{"compound": "Sn4AsTe2Se", "space_group": "P2/m", "method": "r2SCAN+rVV10", "states at the Fermi level per eV per atom of its element (Se 4p)": 0.19}
{"compound": "Mg14 Sc1 Y1", "space_group": "P4/mmm", "method": "r2SCAN", "states at the Fermi level per eV per atom of its element (Y 4d)": 1.69, "states at the Fermi level per eV per atom of its element (Sc 3d)": 2.06}